## InGaTe3 in #36
vdW-DF-C09 results
calculated E_gap: 0.49 eV